First-principles data

1. β-Ga2O3 (C2/m) with B on 4.17% of the Ga sites (1.6×10²¹ cm⁻³), periodic array of neutral dopants, site beside 4 O, at the undoped r2SCAN lattice, site symmetry m, no spin-orbit coupling: HSE06 on r²SCAN geometries (remark: not checked against measurements; another form is close in energy, and other methods may prefer it) rms electron–impurity matrix element times supercell volume at momentum transfer 0.67 Å⁻¹, 1.21 eV from the band edge 68 eV Å³
2. amorphous InGaZnO4, O atom (bonded to 1 In, 1 Ga and 1 Zn; 3.01 Å from the defect) at interstitial H (charge -1; as H on metal; nearest metals Ga at 1.7 Å, Zn at 1.7 Å, Zn at 2.8 Å, Ga at 3.1 Å and Zn at 3.2 Å): HSE06 on r²SCAN geometries (remark: such values missed their lab check; a learned potential made the glass; usually not the lowest form at this charge) electric quadrupole coupling constant C_Q of the O-17 nucleus 5.17 MHz